Simulation summary

a-InGaZnO4 obtained at a quenching rate of 270 K ps⁻¹, In atom (neighbours O at 2.11, 2.13, 2.16, 2.17, 2.30 and 2.35 Å; nearest metal Zn at 3.06 Å; 4.73 Å from the defect) at an O vacancy holding one H (charge 0; as H on metal; the missing O was bonded to 2 In and 1 Ga; nearest metals Ga at 1.7 Å, In at 2.3 Å, In at 3.3 Å, Ga at 3.5 Å and Zn at 3.7 Å) | r2SCAN meta-GGA (remark: a learned potential made the glass; this form is never the stable one in HSE06) | integrated s spin density within the atom's PAW sphere: 0.002 electrons | on-site p spin magnetisation within the PAW radius: 0.001 electrons | net spin of d character in the atom's projector augmented-wave sphere: 0.001 electrons